DFT results

formula & space group & functional & result \\
\hline
monoclinic Gd2NI3 & C2/m & r²SCAN+rVV10 & volume per atom 31 Å3/atom \\
Pb2Cu2F15 & P321 & DFT-r2SCAN & maximum local magnetic moment 1.17 μB; spontaneous magnetization 0.00 T; Fermi-level spin polarization magnitude 0.0 %; ferromagnetic stabilization energy relative to the lowest competing magnetic order -84 meV per magnetic atom \\
trigonal SrBe2P2O8 & P-3 & G₀W₀@r²SCAN, before the exciton & calculated G0W0 band gap without excitonic effects 9.95 eV \\
rhombohedral Si3As4O12 & R3 & DFT-PBE & mass density 1.94 g cm⁻³; energy above the convex hull of competing phases 38 meV/atom; cohesive energy of the solid 5.23 eV atom⁻¹ \\
tetragonal PdRh2Zr6 & I4/mcm & DFT-r2SCAN & shear modulus 13.1 GPa; Young modulus 38.1 GPa \\
rhombohedral CoKS2 & R-3m & DFT-PBE & volume per atom 19 Å3/atom \\
monoclinic Rb3NiO6 & C2/c & r²SCAN+U & volume per atom 20 Å3/atom \\
(PH3S)(PH3Se) & P-1 & r²SCAN+D4 & mass density 1.94 g cm⁻³; energy above the convex hull of competing phases 31 meV/atom \\